Calculated properties

With r²SCAN, we obtain for delafossite YbAgO2 an isochoric specific heat at 298 K of 0.267 J/(g K).
With r²SCAN+rVV10, we obtain for orthorhombic Ba2ZnP2 in Ibam, no. 72 an isochoric specific heat at 298 K of 0.295 J/(g K).
With r²SCAN, we obtain for hexagonal Li2TaNbO4 in P-6m2, no. 187 an isochoric specific heat at 298 K of 0.424 J/(g K).
With r²SCAN, we obtain for cubic Gd2O3 in Ia-3, no. 206 an isochoric specific heat at 298 K of 0.287 J/(g K).
With r²SCAN, we obtain for tetragonal Cu2ZnGeSe4 in I-4, no. 82 an isochoric specific heat at 298 K of 0.326 J/(g K).
Calculations on monoclinic BaTi2O5 in C2, no. 5 with r²SCAN yield an isochoric specific heat at 298 K of 0.490 J/(g K).
With r²SCAN+U+rVV10, we obtain for tetragonal K2WBr6 in I4/m, no. 87 an isochoric specific heat at 298 K of 0.295 J/(g K).
Calculations on tetragonal Nd2O2Te in I4/mmm, no. 139 with r²SCAN yield an isochoric specific heat at 298 K of 0.243 J/(g K).
With r²SCAN, we obtain for trigonal BaAl2Ti2O8 in P-3, no. 147 an isochoric specific heat at 298 K of 0.555 J/(g K).
Calculations on hexagonal SrGa2P2 in P6_3/mmc, no. 194 with r²SCAN yield an isochoric specific heat at 298 K of 0.395 J/(g K).
With r²SCAN, we obtain for monoclinic RbCrO3Cl in P2_1/c, no. 14 an isochoric specific heat at 298 K of 0.536 J/(g K).
Calculations on antifluorite K2Te with r²SCAN+rVV10 yield an isochoric specific heat at 298 K of 0.357 J/(g K).
Calculations on monoclinic Y2Ag2Se3S in Cm, no. 8 with r²SCAN yield an isochoric specific heat at 298 K of 0.289 J/(g K).
Calculations on InGa2MoO6 in C2/c with r²SCAN+U yield an isochoric specific heat at 298 K of 0.420 J/(g K).
Calculations on triclinic Na2Zn(SeO4)2·2H2O in P-1, no. 2 with r²SCAN yield an isochoric specific heat at 298 K of 0.708 J/(g K).
Calculations on trigonal ZnScInF6 in P312, no. 149 with r²SCAN yield an isochoric specific heat at 298 K of 0.579 J/(g K).
Calculations on rhombohedral BaSrTe2 in R-3m, no. 166 with r²SCAN+rVV10 yield an isochoric specific heat at 298 K of 0.204 J/(g K).
With r²SCAN, we obtain for orthorhombic ZnScAlO4 in Imma, no. 74 an isochoric specific heat at 298 K of 0.633 J/(g K).
With r²SCAN, we obtain for trigonal LaGeSbO6 in P312, no. 149 an isochoric specific heat at 298 K of 0.387 J/(g K).
Calculations on GaRhS3 in Pnma with r²SCAN yield an isochoric specific heat at 298 K of 0.406 J/(g K).
Calculations on rhombohedral MgTiF6 in R-3, no. 148 with r²SCAN yield an isochoric specific heat at 298 K of 0.861 J/(g K).
Calculations on tetragonal AgCu2PS4 in I-42m, no. 121 with r²SCAN yield an isochoric specific heat at 298 K of 0.450 J/(g K).
With r²SCAN, we obtain for scheelite-type HfGeO4 an isochoric specific heat at 298 K of 0.338 J/(g K).
With r²SCAN, we obtain for alpha-MgSO4 an isochoric specific heat at 298 K of 0.782 J/(g K).
With r²SCAN, we obtain for orthorhombic Ca3Ga4O9 in Cmm2, no. 35 an isochoric specific heat at 298 K of 0.565 J/(g K).
With r²SCAN, we obtain for monoclinic Na2LiIrO4 in P2/m, no. 10 an isochoric specific heat at 298 K of 0.504 J/(g K).
Calculations on monoclinic Ca6SeS5 in C2/m, no. 12 with r²SCAN yield an isochoric specific heat at 298 K of 0.578 J/(g K).
With r²SCAN, we obtain for rhombohedral SrHf4(PO4)6 in R-3, no. 148 an isochoric specific heat at 298 K of 0.418 J/(g K).
With r²SCAN, we obtain for cubic HfNiSi in F-43m, no. 216 an isochoric specific heat at 298 K of 0.253 J/(g K).
With r²SCAN, we obtain for trigonal BaSr2O3 in P-3m1, no. 164 an isochoric specific heat at 298 K of 0.379 J/(g K).
With r²SCAN, we obtain for monoclinic SrZnAs2O7 in P2_1/c, no. 14 an isochoric specific heat at 298 K of 0.490 J/(g K).
With r²SCAN, we obtain for MgZnO2 in I-42d an isochoric specific heat at 298 K of 0.622 J/(g K).